triclinic Ti7AlO12 in P1, #1; DFT-PBEsol (remark: doubtful); atomic volume 9.7 Å^3/atom
Pd4As in P-421c; DFT-r2SCAN; atomic volume 15.5 Å^3/atom
orthorhombic V3Ir2 in Fmmm, #69; MACE-MPA-0 (machine-learned potential); atomic volume 13.4 Å^3/atom
trigonal Ni3Cu2Al in P-3m1, #164; DFT-r2SCAN; atomic volume 11.1 Å^3/atom
Mg4Pd5Au in P4/mmm; DFT-PBEsol; atomic volume 15.6 Å^3/atom
tetragonal Ti2AgAu3Ga2 in P4mm, #99; MACE-MPA-0 (machine-learned potential); atomic volume 17.1 Å^3/atom
tetragonal ordered CaMgSi0.75Ge0.25 in I4mm, #107; DFT-HSE06; atomic volume 23.4 Å^3/atom
Ti4In3 in P63/m; PET-OMat-S (machine-learned potential); atomic volume 19.4 Å^3/atom
Rb4I7Cl in Amm2; DFT-HSE06; atomic volume 54.1 Å^3/atom
orthorhombic ordered GaP0.4Sb0.6 in Imm2, #44; PET-OMat-S (machine-learned potential); atomic volume 26.0 Å^3/atom
tetragonal La2Y6AgAu3 in I4mm, #107; MACE-MPA-0 (machine-learned potential); atomic volume 27.5 Å^3/atom
Ca4TeSF4 in Cmmm; DFT-r2SCAN; atomic volume 18.2 Å^3/atom